compound & space group & functional & ρλ along the worst axis [×10⁻¹⁶ Ω m²] & spin polarization P of the electric current [%] \\
\hline
Co$_{2}$Ta$_{2}$Ti$_{3}$ & C2/m, monoclinic & r²SCAN & 29.7 & -4 \\